Calculated properties

formula  space group  method  enthalpy of formation [eV/atom]
Pd6HfGe4  P-6m2  PET-OMat-S (machine-learned potential)  -0.54